Computed values

Al in Fm-3m, (001) surface, 6.0 Å film by r²SCAN (remark: doubtful) => vacuum work function 4.48 eV [measured: work function 4.41 eV (fcc, (001) face)]
Ti2W2C3 in C2/m, (110) face, thickness t = 8.7 Å by r²SCAN => N(E) within ~0.2 eV of E_F 0.485 states/eV per atom
KGaH2 in Cmcm, (001) surface, 18.0 Å film by r²SCAN => E_surf 0.65 J/m²
LaPdCd in P-62m, (10-10) face, thickness t = 6.6 Å by PET-OMat-S (machine-learned potential) => E_surf 0.93 J/m²